compound	symmetry	case	method	direction-independent on-site spring constant k of magnesium [eV/Å²]
AlSb	F-43m	Mg in an interstitial position ($\mathrm{Mg_{i}}$), charge +2	PBEsol	3.7